Computed values

ordered Hf0.2Ti0.8N in Immm, +1% [010] uniaxial strain / GFN1-xTB (tight binding) / volume: 9 Å³ per atom
Sc7BiO4Se8 in I4mm, at the lattice parameters of Sc7BiO4S8 / DFT (r2SCAN) / computed band gap: 0.0 eV